At the r2SCAN+SOC level, Ti2Ni2Cu2InAl in P-4m2, #115 shows a density of states within about 0.4 eV of the Fermi energy of 0.490 states/eV per atom.
According to r²SCAN, aluminum-site indium (In_{Al}) in Sr3Al2Sn4 in C2/m, #12 (substituted fraction x = 1/6) has a density of states within about 0.4 eV of the Fermi energy of 0.169 states/eV per atom.